{"compound": "α-cristobalite SiO₂(101) surface with 4.9 single silanol groups per nm²", "system": "band of the bend of OH bonded to Si (mixed with the Si-O stretch of OH bonded to Si; motion of the slab's own bonds; the 2nd highest in wavenumber of 3 such; one mode per cell) at the reacting site after the step Ge-O-H* + HfCl4 → Ge-O-HfCl3* + HCl (earlier: GeCl4 binds at O-H and loses Cl as HCl, then H2O replaces the grafted group's Cl with OH, releasing HCl (three times)), simulation cell of 1.6 nm²", "method": "r2SCAN+rVV10", "remark": "such values missed their lab check in r2SCAN+rVV10; the product may have lower forms", "harmonic wavenumber [cm-1]": 960}
{"compound": "pristine Mo(110) slab", "system": "band of the bend of CH bonded to two C and Mo (the lower in wavenumber of 2 such; one mode per cell) at the reacting site before the step C5H5* → C5H4* + H* (earlier: Cp is adsorbed alone), simulation cell of 1.1 nm²", "method": "PBEsol", "remark": "such values missed their lab check in r2SCAN+rVV10", "harmonic wavenumber [cm-1]": 647}
{"compound": "β-Si3N4(0001) with 6.0 NH2 and 6.0 NH per nm²", "system": "gain peak (mostly the scissor of NH2 bonded to Si) in the infrared difference spectrum (after less before, reacting groups only, field normal to the surface, 20 cm-1 line width) of the step Ru(dmbd)(CO)3 → Ru(dmbd)(CO)2* + CO (dmbd = 2,3-dimethylbutadiene), 1.5 nm² cell", "method": "r2SCAN+rVV10", "remark": "such values missed their lab check in r2SCAN+rVV10; the product may have lower forms", "harmonic wavenumber [cm-1]": 1566}
{"compound": "O-covered W(110) (2×1, 0.5 ML, threefold hollows)", "system": "band of the symmetric W-N stretch of N bonded to two C and two W (mixed with the torsion of CH3 bonded to N; one mode per cell) at the reacting site after the step SiMe3(NMe2) → SiMe3* + NMe2*, simulation cell of 1.1 nm²", "method": "PBEsol", "remark": "such values missed their lab check in r2SCAN+rVV10; the product may have lower forms", "harmonic wavenumber [cm-1]": 321}